- gaseous Rh(PF3)2, name: bis(trifluorophosphine)rhodium: ωB97X-D3(BJ) distance from the rhodium centre to a ligand phosphorus atom 2.144 Å, phosphorus–rhodium–phosphorus angle 98 °